Calculated properties

Si-Si bond oxidation by CH3CO3H with HF in aqueous solution, SiH(OH)2-SiH3 cluster model of silicon (3 more explicit waters, c(etchant) = 1 mol/L, etchant preassembled, oxidation in multiple steps) was studied in PBE0-D3(BJ)/SMD//B3LYP-D4 (remark: this method missed its lab check), where its Gibbs free energy barrier at 25 °C (largest rise from the reactants or any preceding minimum) equals 59.3 kJ mol⁻¹ and its per-bond log10 TST rate (rate in s⁻¹) for 1 M preassociated etchant at T = 25 °C equals 2.4.
one additional Ir atom in an H-free amorphous SiOC network with 9% C (defect charge +2, energetically preferred site of each cell, arithmetic mean over cells) was studied in r²SCAN (remark: this method missed its lab check; the glass is a bond-switching model), where its shortest Ir–X distance (X = any atom) equals 1.84 angstrom.
Within rev-vdW-DF2, the surface reaction Al(CH3)Cl_ads → AlCl_ads + CH3_ads over Rh(100) (remark: this method puts whole depositions too far uphill) is found to have a Δ_rE for separately adsorbed species of -0.42 eV.
One impact of a neutral 50 eV Xe atom on bare Si(100)-p(2×2) surface with asymmetric dimers (projectile launched perpendicular to the surface, aimed to miss top-layer silicon by 1.79 Å and silicon 1.4 Å deep by 0.84 Å, 0 K substrate, depths taken from the highest host atom, negative above it) was studied in r2SCAN molecular dynamics (remark: one trajectory, not a mean), where its projectile–nearest-atom separation at 1.3 fs equals 4.14 angstrom, its projectile–nearest-atom separation at 8.9 fs equals 3.57 angstrom, its projectile–nearest-atom separation at 16.5 fs equals 3.03 angstrom, its projectile–nearest-atom separation at 24.1 fs equals 2.58 angstrom, its projectile–nearest-atom separation at 31.9 fs equals 2.27 angstrom and its projectile–nearest-atom separation at 40.1 fs equals 2.21 angstrom.
The S_{O} defect in GaInO4Zn [R3m] (at the 3a Wyckoff position, nearest neighbours 1 Ga + 3 Zn, d_avg = 1.98 Å, growth conditions most favourable for incorporation, Δμ(S) = -0.54 eV, Δμ(O) = -1.85 eV, zero = pure element) was studied in r2SCAN with HSE06 band edges (remark: an unsure finite-size correction; not checked against measurements), where its formation energy in the +6 charge state with the Fermi level at the valence band maximum equals -4.71 eV.
The Y_{Hf}-C_{O} associate in ordered Hf0.5Zr0.5O2 [Pc] (-1 charge state, polar o-phase, Hf and Zr ordered on alternate (001) planes, O site with O–Hf = 2.12–2.24 Å (×2) and O–Zr = 2.15–2.26 Å (×2)) was studied in r²SCAN (remark: such values missed their lab check), where its defect-induced change in the 1s binding energy of one oxygen atom 3.0 Å from the center of the defect (initial-state model, relative to the perfect crystal) equals -0.46 eV, its defect-induced change in the 1s binding energy of one oxygen atom 3.1 Å from the center of the defect (initial-state model, relative to the perfect crystal) equals -0.21 eV, its defect-induced change in the 1s binding energy of one oxygen atom 3.2 Å from the center of the defect (initial-state model, relative to the perfect crystal) equals -0.40 eV, its defect-induced change in the 1s binding energy of one oxygen atom 3.4 Å from the center of the defect (initial-state model, relative to the perfect crystal) equals -0.23 eV and its defect-induced change in the 1s binding energy of one oxygen atom 3.6 Å from the center of the defect (initial-state model, relative to the perfect crystal) equals -0.31 eV.
Within rev-vdW-DF2, atomic Cl adsorbed on Ru/Si-terminated CsCl-type RuSi(110) precovered with 3.1 Cl per nm² (lateral cell area: 0.97 nm²) is found to have a shortest interfacial Cl–Si bond, adsorbate Cl to surface Si of 2.43 angstrom and a shortest interfacial Cl–Ru bond, adsorbate Cl to surface Ru of 2.63 angstrom.
Within PBEsol on r2SCAN geometries, vacancy-mediated Bi diffusion in Pd2Si [P-62m] (substitutional on the Pd site, paired with V_Pd) (remark: the same calculation in r2SCAN missed its lab check) is found to have an E_a for diffusion at constant c_v of 0.89 eV.
Within r²SCAN, Ru at the Σ27 (115)[1-10] symmetric tilt grain boundary in fcc Cu (substituting for Cu, 1.0 solute atoms per nm²) (remark: may depend on the cell's size) is found to have a shortest Ru–Cu interatomic distance of 2.55 angstrom, a Bader partial charge on the Ru solute of -0.21 e and an additional expansion perpendicular to the boundary plane vs. the clean boundary of 0.00 angstrom.
Within PBEsol ΔSCF on r2SCAN geometries, the Sr_{Hf}-N_{O} associate in m-HfO2 (charge -1, on the O site with 3 Hf at 2.04 to 2.14 Å, atom: Hf with 6 O at 1.96 to 2.40 Å and 1 N at 2.10 Å, 2.1 Å from the defect) (remark: such values missed their lab check, which had only other elements; the frozen core may make Hf's shifts 10 to 20% too large) is found to have a Hf 4f BE shift vs. pristine crystal of -0.60 eV.
An O atom (of a hydroxyl; neighbours Zn at 1.92 Å (which has 4 O), Zn at 2.04 Å (4 O), In at 2.35 Å (6 O); H at 1.000 Å; 1.0 Å from the defect) at interstitial H (charge -1; as a hydroxyl; nearest metals Zn at 2.3 Å, Zn at 2.4 Å, In at 2.8 Å, Zn at 3.0 Å and In at 3.0 Å) in amorphous In-Zn-O with In:Zn = 1:2 was studied in LAK ΔSCF on r2SCAN geometries (remark: a learned potential made the glass; it may ionize in a larger cell; metals trap two of the electrons, and in HSE06 such forms are almost never as stable as charge +1; without the cell's charged background, about 0.2 eV higher per unit of positive charge), where its ΔBE(O 1s) relative to the O mean in the defect-free film equals 1.46 eV.
Within r2SCAN+rVV10, the band of the bend of OH bonded to Si (mixed with the motion of the slab's own bonds; the lower in wavenumber of 2 such; one mode per cell) at the reacting site after the step O-SiMe3* + ZnEt2 → O-ZnEt* + SiMe3Et (earlier: SiMe3(NMe2) binds at O-H and loses NMe2 as HNMe2) on α-cristobalite SiO2(101) with 4.9 single silanols per nm² (1.6 nm² cell) (remark: not checked against measurements; the product may have lower forms; less sure, as it couples to atoms that were held) is found to have an IR intensity per cell with the field normal to the surface of 30 km/mol.
Within r2SCAN ΔSCF on r2SCAN+rVV10 geometries, a surface O atom (bonded to 3 Zr, and to Zr of the adsorbate; 0.9 Å below the adsorbate-free surface's top heavy atom) beside the adsorbed product of the step O-H* + O-Zr(C5H5)(NMe2)2* → (O)2Zr(C5H5)(NMe2)* + HNMe2 (earlier: ZrCp(NMe2)3 binds at O-H and loses NMe2 as HNMe2) on hydroxylated monoclinic ZrO2(-111), with 4.5 bridging OH per nm² (coverage 0.75 per nm²) (remark: its lab check passed, but had no case like this; the product may have lower forms) is found to have an O 1s binding energy (referenced to the vacuum level of the adsorbate-free surface, calibrated to one measured line) of 534.36 eV, an O 1s core-level shift with respect to the substrate line of -0.30 eV, an initial-state part of BE(O 1s) − BE(substrate O 1s) of -0.15 eV and a core-hole screening contribution to the O 1s BE shift relative to the substrate signal of -0.15 eV.
Vacancy-mediated Al diffusion in Ni3Si [Pm-3m] (substitutional on the Ni site, paired with V_Ni) was studied in PBEsol on r2SCAN geometries (remark: the same calculation in r2SCAN missed its lab check; an upper bound), where its E_a for diffusion at constant c_v equals 0.98 eV.
Within RPBE//r2SCAN+rVV10, the reaction Mg* + Cl* + CH3SH(g) → Mg(SCH3)* + HCl(g) at a top Mg atom (originally bonded to 5 Cl) on MgCl2(10-14) (1.56 nm² cell) (remark: not checked against measurements) is found to have a ΔE_uptake of the ligand of 0.81 eV.
Within r²SCAN, V_P + F near the interface of In0.5Ga0.5As strained to the in-plane lattice of InP(001) (depth in InP = 2.3 Å, relative to interface 1) (remark: one site in one model; one charge is only metastable; includes a wider rearrangement of the stack; the same calculation in HSE06 missed its lab check) is found to have a (+1/0) charge transition level above the VBM of In0.5Ga0.5As of -0.26 eV.
The band of the symmetric N-H stretch of hydrogen-bonded NH2 bonded to Si (one mode per cell) at the reacting site after the step Ru(chd)(CO)3 → Ru(chd)(CO)2* + CO (chd = 1,3-cyclohexadiene) on β-Si3N4(0001) with 6.0 NH2 and 6.0 NH per nm² (1.5 nm² cell) was studied in rev-vdW-DF2 (remark: not checked against measurements; the product may have lower forms), where its IR intensity per cell with the field normal to the surface equals 10 km/mol.
gaseous GeOCl (name: chlorooxogermanium) was studied in binary-encounter-Bethe (BEB) theory on G0W0 levels//ωB97X-D3(BJ) (remark: this method missed its lab check), where its maximum total EI cross section equals 8.17 Å².
Within GGA-PBEsol, migration of the complex of substitutional Pt and a vacancy on Ni sites along the Σ3 (111) symmetric tilt grain boundary about [1-10] in CsCl-structured NiAl (remark: not checked against measurements; a lower path may exist) is found to have a migration energy along [1-10] of 2.58 eV, a migration energy along [11-2] of 2.58 eV, a lowest-direction migration energy relative to bulk of -0.32 eV and a migration barrier in the easiest direction minus the bulk's, plus the segregation energy of -0.78 eV.
Within r2SCAN+rVV10, one H atom on freestanding graphene with a di-vacancy (remark: r2SCAN+rVV10 missed the one such barrier measured; a trap on the path costs more to leave; only between two bound sites, not for getting free; leaving the opening costs more) is found to have a ΔE‡ for passage through the sheet (from the landing site) of 0.08 eV.
O atom transfer from adsorbed CH3O to the Si-terminated Mo5Si3(110) surface, leaving CH3* was studied in harmonic transition-state theory on r2SCAN+rVV10//rev-vdW-DF2 (remark: the same calculation in rev-vdW-DF2 missed its lab check on barriers), where its base-10 logarithm of the forward reaction rate constant in s⁻¹ at 200 °C equals 2.2, its base-10 logarithm of the forward reaction rate constant in s⁻¹ at 300 °C equals 4.4, its base-10 logarithm of the forward reaction rate constant in s⁻¹ at 400 °C equals 5.9 and its log10(k_rev/s⁻¹) at 300 °C, per site at unit coverages equals -5.4.
The Os_{Si} defect in 4H-CSi (4H polytype, charge +1, spin 1/2, on the quasi-cubic site of Si, about Cs symmetry, nucleus: Si with 4 C at 1.87 to 1.90 Å, 3.14 Å from the atom with the most spin, mean of 2 alike) was studied in r2SCAN on HSE06 geometries, where its Voronoi atomic spin population ρ equals 0.016 electrons.
Within HSE06 on r2SCAN+rVV10 geometries, polar Pca2₁ ZrO2 containing Er on 6.25% of cation sites together with compensating O-site vacancies on 1.56% of O sites ((111)-oriented film at 0% epitaxial strain, biaxial, one Zr30Er2O63 special quasirandom structure, uniform switching through the Pbcm phase, oxygen ions passing through the cation planes) (remark: not checked against measurements) is found to have a polarization switching barrier of 165.4 meV per formula unit.
Within HSE, O interstitial in amorphous In-Ga-O (In:Ga = 1:1) (site that relaxes to a peroxide ion in charge state 0, with one O bonded to Ga at 1.94 Å and In at 2.27 Å and the second O to two Ga at 1.89 and 2.07 Å, E_F = E_CBM, μ referenced to ½O2) (remark: a learned potential made the glass; not checked against measurements, and a related check on crystals missed; a single hole may be bound too weakly; one site in one model) is found to have an energy required to form the defect in charge state -1 of 0.69 eV.
Within HSE, the V_{O}-Na_{Zn} associate in wurtzite OZn (charge 0, spin 1/2, about Cs symmetry, nucleus: Zn with 3 O at 1.93 Å, 3.36 Å from the atom with the most spin) (remark: this charge is never the stable one) is found to have a zinc-67 nuclear quadrupole coupling constant (NQCC) of 46.4 MHz, an EFG asymmetry (V_xx − V_yy)/V_zz of 0.03, a Voronoi atomic spin population ρ of 0.160 electrons, an atomic s spin population ρ_s (PAW sphere) of 0.016 electrons, a p-orbital spin population in the atom's PAW sphere of 0.025 electrons and a d-orbital spin population in the atom's PAW sphere of 0.008 electrons.
Hf0.5Zr0.5O2:Pr (12.5 cat%) in the monoclinic P21/c phase with compensating V_O on 3.12% of sites (zero stress, one Hf14Zr14Pr4O62 special quasirandom structure (SQS)) was studied in r2SCAN+rVV10, where its ⟨ε^S⟩, static relative permittivity equals 19.1, its smallest principal component of the clamped static dielectric tensor equals 16.3, its intermediate principal static dielectric constant (strain-clamped) equals 19.7 and its highest principal static relative permittivity at constant strain equals 21.2.
interstitial O at the Σ7 (21-30) twin boundary in WC-type TaN (1 solute atom per 0.90 nm²) was studied in RPBE (remark: not checked against measurements; the cut leaves faces that lie above the crystal's plain ones), where its Rice-Wang change in work of separation per solute atom, solute at its most stable site on either fracture surface (negative if embrittling) equals -2.16 eV.
gaseous Co(C2Me2)(CO)2(NO)⁻ (doublet, anion of: (2-butyne)dicarbonyl(nitrosyl)cobalt) was studied in ωB97X-D3(BJ), where its ZPE correction equals 2.939 eV.
Cleavage along the (100) plane of Al2MgO4 [Fd-3m] (spinel-type, cut at an interplanar gap of 0.90 Å giving O and Mg terminations on the two faces) was studied in r²SCAN, where its surface broken bond density D_b equals 18.4 per nm² and its elastic stiffness C′_33 (x′_3 along the plane normal) equals 288 GPa.
Within HSE06 + transition-state theory with a kT/h prefactor, V_O near the a-Al2O3/a-SiO2 interface (5.2 Å into the amorphous Al2O3 from interface 1, total charge 0, reaction: among the atoms of the O vacancy + H2, a step that breaks Al-O, Al-H, Al-H, Al-O, Al-H and Al-O and forms Al-O, Al-O, Al-O and Al-H) (remark: one path at one site in one model; a more direct path may be much lower; not checked against measurements) is found to have a base-10 logarithm of the zero-point-corrected forward rate in s⁻¹ at 125 °C of 6.3 and a base-10 logarithm of the zero-point-corrected forward rate in s⁻¹ at 400 °C of 9.2.
a short-circuited capacitor of tetragonal P4mm PbZr0.5Ti0.5O3(001) with TiN(001) electrodes (17 cation planes thick, ending in PbO, ordered alloy, rock-salt TiN strained to fit the film, abrupt single-domain model) was studied in PBEsol with a finer k-mesh on r2SCAN+rVV10 geometries (remark: the same calculation in HSE06 missed its lab check; the electrode is strained by up to 5.5%; sensitive to spin; a band edge is near the Fermi level in r2SCAN+rVV10, so carriers may spill into the film; electrons in the film probably pin an interface's barrier), where its electron barrier Φ_e at the interface with negative bound polarization charge equals 0.07 eV, its electron injection barrier at the electrode to which the polarization points equals 0.47 eV, its hole SBH at the interface on the tail side of the polarization vector equals 2.32 eV and its hole SBH at the interface on the head side of the polarization vector equals 1.91 eV.
Within rev-vdW-DF2, an ordered monolayer of the thiol C4H10S (R-SH → RS* + ½ H2, R = butyl) on bare ZrN(100) surface (remark: not checked against measurements; a small difference, which magnifies errors) is found to have a reaction energy per additional molecule as coverage goes from 3.18 to 3.82 nm⁻² (negative if favourable) of -2.1 eV and a reaction energy per additional molecule as coverage goes from 3.82 to 4.77 nm⁻² (negative if favourable) of -2.1 eV.